Computed values

| crystal | symmetry | case | theory | remark | result | experiment |
|---|---|---|---|---|---|---|
| HfZr3Se12 | Cm | -3% uniaxial strain along [010] | r2SCANh | - | computed direct gap Eg,dir 1.139 eV | - |
| Au6InGe | I4/mmm | - | LAK | - | DOS near EF (about ±0.2 eV) 0.296 states/eV per atom | - |
| VW3Se7Te | P3m1 | - | r2SCAN+rVV10 | - | DOS near EF (about ±0.4 eV) 0.090 states/eV per atom; spin polarization near the Fermi level -33.99 %; max. atomic spin moment ms 1.040 μ_B | - |
| Ge3Si4C3 | R3m, rhombohedral | - | DFT (r2SCAN) | - | a-axis length 3.434 Å; c-axis lattice parameter 44.02 Å; volumetric mass density 4.058 g/cm³; mean nearest-neighbour (NN) spacing 1.991 Å; shortest center-to-vertex distance in the Si coordination polyhedron 1.879 Å; largest Si–ligand distance in the first coordination shell 2.394 Å | - |
| PbO2 | I41/amd | - | MACE-MPA-0 (machine-learned potential) | - | ΔEf -0.9 eV/atom | PbO2 (tetragonal, P42/mnm): formation enthalpy = -0.9584 eV/atom (298 K) |
| TiAu2 | P6/mmm, hexagonal | - | RPA@r2SCAN | doubtful: it includes the strain energy of another functional's geometry | ΔEf -0.3 eV/atom | - |
| CaFeCoC2 | I-4m2, tetragonal | - | PET-OMat-S (machine-learned potential) | - | single-crystal elastic constant C44 30.92 GPa; isotropic Poisson ratio (VRH) 0.282; longitudinal acoustic velocity (polycrystalline average) 6.670 km/s; transverse sound velocity vt of the polycrystalline aggregate 3.673 km/s; Debye temperature derived from elastic moduli 537.3 K | - |
| AlN | Fm-3m | +0.75% uniaxial strain along [001] | TASK | - | direction-averaged hole mass mh (harmonic mean) 0.651 mₑ | - |
| SrFeCr2O8 | P-3m1, trigonal | - | DFT (PBEsol) | - | DOS near EF (about ±0.4 eV) 0.257 states/eV per atom; spin polarization near the Fermi level -97.85 %; arithmetic mean of the Voigt and Reuss shear moduli 27.91 GPa; Hill-averaged Young's modulus 74.53 GPa; single-crystal elastic constant C11 135.3 GPa; single-crystal elastic constant C12 71.59 GPa | - |
| Rh3Ni3Ru2Al8 | P4/mmm | P4/mmm order with 50% unlike pairs | r2SCAN+rVV10 | - | volume per atom 13 Å³ per atom | - |
| CH7P7O4 | Pc, monoclinic | - | r2SCAN+D3(BJ) | - | a-axis length 3.748 Å; lattice parameter b 8.695 Å; c-axis lattice parameter 16.92 Å; volumetric mass density 1.823 g/cm³; mean nearest-neighbour (NN) spacing 1.486 Å; conventional-cell β 97.94 deg | - |
| MgCu2SiSe4 | Pmn21 | +4.5% biaxial strain in the (010) plane, other dimensions held | DFT (r2SCAN) | doubtful | direction-averaged hole mass mh (harmonic mean) 0.501 mₑ | - |
| Mg2LiAlSe4 | I-42m, tetragonal | - | hybrid DFT (HSE06) | - | computed electronic band gap 3.9 eV | - |
| MoRu2 | C2/m | - | DFT (r2SCAN) | - | volume per atom 14 Å³ per atom | - |
| C6H2B2Cl2O4 | P-1, triclinic | under 4 GPa pressure | r2SCAN+D4 | doubtful | direction-averaged hole mass mh (harmonic mean) 1.274 mₑ | - |
| Fe2Pd2Ni3 | C2/m, monoclinic | +1.6% biaxial strain in (001), no Poisson relaxation | SOGGA | - | DOS near EF (about ±0.2 eV) 1.000 states/eV per atom; spin polarization near the Fermi level -71.63 %; max. atomic spin moment ms 2.887 μ_B | - |
| SnO (tin monoxide) | Pca21, orthorhombic | - | hybrid DFT (HSE06) | - | computed electronic band gap 2.3 eV | SnO (P4/nmm): band gap = 0.7 eV (indirect, optical absorption) |
| Au5SnSb | P4/mmm, tetragonal | - | DFT (r2SCAN) | - | volume per atom 21 Å³ per atom | - |
| Co5Si6 | Immm | - | DFT (PBEsol) | - | DOS near EF (about ±0.4 eV) 0.539 states/eV per atom; spin polarization near the Fermi level -14.95 %; arithmetic mean of the Voigt and Reuss shear moduli 63.25 GPa; Hill-averaged Young's modulus 172.6 GPa; max. atomic spin moment ms 0.506 μ_B; isotropic Poisson ratio (VRH) 0.364 | - |
| Ti3S4SeTe | P3m1, trigonal | - | DFT (PBEsol) | - | DOS near EF (about ±0.2 eV) 0.335 states/eV per atom | - |
| Mg3Y3AuSi2 | P-62m, hexagonal | - | PET-MAD-S 1.6 (machine-learned potential) | - | B0 69 GPa | - |
| C10H8BrAs3O2 | P21/m | - | rVV10 | without LO-TO splitting | ω_max(Γ) 3123 cm-1 | - |
| Mg4ScAg5 | P4/mmm, tetragonal | - | DFT (r2SCAN) | - | volume per atom 18 Å³ per atom | - |
| Zr2W3Ni | C2, monoclinic | under 8 GPa pressure | WC | - | DOS near EF (about ±0.2 eV) 0.973 states/eV per atom | - |